DFT results

crystal & system & theory & remark & C_Q (e²qQ/h) of ¹¹⁵In [MHz] \\
\hline
a-InGaZnO4 obtained at a quenching rate of 3 K ps⁻¹ & In atom (bonded to 5 O; to 6 O without the defect; 2.41 Å from the defect) at an O vacancy (charge 0; the missing O was bonded to 1 In and 2 Ga; nearest metals Ga at 1.5 Å, Ga at 1.7 Å, In at 2.4 Å, In at 3.2 Å and Ga at 3.6 Å) & LAK on r2SCAN geometries & such values missed their lab check, which had only other elements; a learned potential made the glass & 364 \\